First-principles data

crystal, symmetry, case, method, result
NiTeSe, P3m1, "Co substituting for Ni, 1 in 9", r2SCAN+rVV10, substitution energy E_sub 0.05 eV
CsCl-type rubidium bromide, Pm-3m, "(110) facet, 8.6 Å film", DFT (PBEsol), E_surf 0.17 J/m²